[r²SCAN ΔSCF] InGaZnO₄ in a low-density amorphous state at 5.53 g/cm³, O atom (of a hydroxyl; neighbours Ga at 1.92 Å (which has 4 O), Zn at 1.96 Å (4 O), Zn at 2.39 Å (5 O); H at 0.974 Å; 0.97 Å from the defect) at interstitial H (charge +1; as a hydroxyl; nearest metals Zn at 2.3 Å, Ga at 2.4 Å, Zn at 2.8 Å, Zn at 2.9 Å and Zn at 3.1 Å) (remark: a learned potential made the glass; without the cell's charged background, about 0.2 eV higher per unit of positive charge): O 1s core-level binding energy shift relative to the O average in the defect-free film = 2.08 eV